According to r2SCAN+rVV10, a lone Y adatom on bare anatase TiO2(101) (remark: a lower site may have been missed; the adatom is metastable, as it's lower once it enters or rearranges the surface) has a nearest O neighbor distance at the minimum-energy binding site of 2.10 Å, a vertical adatom height in the most favourable adsorption site, referenced to the clean surface's outermost atom of 0.74 Å, a Bader charge q in the most favorable site of 2.15 e and a magnitude of the adatom's Hirshfeld magnetic moment (spin only) at the lowest-energy site of 0.00 μ_B.
According to r2SCAN+rVV10, a single Si adatom on clean α-Al2O3(0001) has a nearest O neighbor distance at the minimum-energy binding site of 1.75 Å, a vertical adatom height in the most favourable adsorption site, referenced to the clean surface's outermost atom of 1.55 Å, a Bader charge q in the most favorable site of 0.30 e and a magnitude of the adatom's Hirshfeld magnetic moment (spin only) at the lowest-energy site of 0.00 μ_B.